Simulation summary

According to r²SCAN, an O atom (bonded to 2 In and 1 Zn; 3.99 Å from the defect) at interstitial H (charge +1; as a hydroxyl; nearest metals In at 2.6 Å, In at 2.6 Å, Zn at 2.8 Å, Ga at 3.0 Å and Ga at 3.0 Å) in amorphous InGaZnO4 of low density (5.53 g/cm³) (remark: not checked against measurements; a learned potential made the glass; without the cell's charged background, about 0.2 eV higher per unit of positive charge; with the core hole its sign may differ) has an O 1s binding energy shift in the initial-state approximation, relative to the O mean in the pristine film of -0.13 eV and an O 1s BE shift (initial state only, same atom, defective minus pristine) of 0.28 eV.
According to HSE06-D3(BJ)//r2SCAN+rVV10, MoCl5 adsorbed on a full inhibitor layer of benzotriazole (bound by benzotriazole + OH* → C6H4N3* + H2O; 3.6 per nm²) on amorphous Al₂O₃ surface with an OH density of 7.2 nm⁻² (1.11 nm² cell) (remark: not checked against measurements; includes a rearrangement of the surface; one patch of a glass that a learned potential made; the slab has a lower form) has a molecular E_ads, negative for exothermic adsorption of -0.71 eV.